## gas-phase dissociation InMe(SMe) → In(SMe) + CH3
B2GP-PLYP-D3(BJ)//ωB97X-D3(BJ) results
remark: not checked against measurements
D_0: 0.77 eV

## gas-phase dissociation Fe(CO)3(SMe2) → Fe(CO)2(SMe2) + CO
r2SCAN-D4//ωB97X-D3(BJ) results
remark: not checked against measurements; a ground state's spin is unsure
D_0: 1.80 eV

## gas-phase bond fission of CBr$_{2}$I yielding CBrI + Br
PBE0-D3(BJ)//ωB97X-D3(BJ) results
remark: not checked against measurements
D_0: 2.60 eV

## gas-phase MoCl$_{4}$(NH$_{2}$) fragmentation yielding MoCl$_{4}$ and NH$_{2}$
B2GP-PLYP-D3(BJ)//ωB97X-D3(BJ) results
remark: not checked against measurements
D_0: 2.30 eV